DFT results

r²SCAN molecular dynamics run on hydrogen-terminated Si0.5Ge0.5 (100) in the 2×1 reconstruction with singly capped dimer atoms, recoil ejection of SiH from the surface, single trajectory, recoil energy 8.318 eV, whole SiH group kicked along the outward surface normal, 3 Si–Ge bonds to the surface, group's Si atom 1.47 Å below the topmost atom, 1.22 nm² cell, 0 K finished: maximum substrate atom displacement at the moment of SiH escape = 0.96 Å
PBEsol on HSE06 geometries run on β-silicon nitride, Fe_Si center, charge -2, spin 2, about Cs symmetry, nucleus: Si with 4 N at 1.65 to 1.75 Å, 3.08 Å from the atom with the most spin (remark: the isotropic part lacks core polarization) finished: ²⁹Si Fermi contact term = -1.97 MHz, anisotropic ²⁹Si hyperfine constant b (A∥ = a + 2b) = -0.35 MHz
r²SCAN run on a-InZnO (In:Zn = 1:1), In atom (bonded to 5 O; 2.07 Å from the defect) at an O vacancy (charge +2; the missing O was bonded to 4 In; nearest metals In at 2.1 Å, In at 2.3 Å, In at 2.6 Å, In at 2.7 Å and Zn at 3.0 Å) (remark: not checked against measurements; a learned potential made the glass; includes a lasting rearrangement of the glass; without the cell's charged background, about 0.2 eV higher per unit of positive charge; with the core hole its sign may differ) finished: In 1s BE shift (initial state only) vs. mean In BE of the defect-free film = 0.77 eV, initial-state indium 1s core-electron binding energy minus that of the same atom without the defect = 0.11 eV
CCSD(T)//ωB97X-D3(BJ) run on gas-phase reaction e + WO2 → WO + O⁺ + 2e (remark: not checked against measurements; some of this molecule's thresholds have a large triples correction; a ground state's spin is unsure) finished: thermodynamic threshold (T = 0 K) = 20.22 eV
RPBE on r²SCAN+rVV10 geometries run on isolated hafnium atom on a free-standing hexagonal BN monolayer with a divacancy (remark: the same calculation in r2SCAN+rVV10 missed its lab check) finished: binding strength at the deepest site, measured from the isolated atom (positive if bound) = 8.45 eV, transition-state energy for penetration relative to the free atom = -7.23 eV, relative energy of the deepest site (zero: adatom on pristine sheet) = -8.33 eV, energy difference between the penetration transition state and an adatom on the pristine sheet, positive if the transition state is higher = -7.10 eV
RPBE//rev-vdW-DF2 run on Mo(OH)Cl4 adsorbed on Mo(111) (remark: the same calculation in rev-vdW-DF2 missed its lab check; some starts fell apart, so it may be short-lived) finished: formation energy w.r.t. Mo(s) + HCl(g) + H2O(g) + H2(g) = -5.31 eV
r²SCAN run on a-GaZnO (Ga:Zn = 5:1), O atom (bonded to 1 Ga and 3 Zn at 1.85 to 2.08 Å), melt-quench model no. 1, without defects (remark: such values missed their lab check; a learned potential made the glass) finished: C_Q(¹⁷O) = 2.82 MHz, ηQ = 0.76
GGA-PBEsol run on boron at the coincidence-lattice interface of rhodium (111) with the nitrogen-terminated (0001) face of WC-type TaN, solute coverage 1 atom per 1.00 nm², 16:13 coincidence cell, 13.9° rotation, TaN strained 1.5% and 1.5% (remark: the same calculation in r2SCAN missed its lab check; an idealized interface, with no sites tried inside the TaN; the fracture surfaces are metastable) finished: change in Griffith work of interfacial separation per solute atom (Rice-Wang, negative if embrittling), solute on the rhodium fracture surface = -0.04 eV